Computed values

optB88-vdW gives Au2NiAg (space group F-43m, No. 216) a cell volume per atom of 16.1 Å³ per atom.
DFT-PBEsol predicts that Fe6MnPt (space group P4/mmm, No. 123) has a cell volume per atom of 11.6 Å³ per atom.
MACE-MPA-0 (machine-learned potential) gives MnFe4Ni11 (space group Cm, No. 8) ((010) plane strained biaxially by +1.2%) an E_strain of 2.177 meV per atom and an average in-plane stress (tensile positive) of 2.506 GPa.
DFT-PBEsol predicts that a 2D form of NiO8I2 has a magnetic moment of 0.18 μB/atom.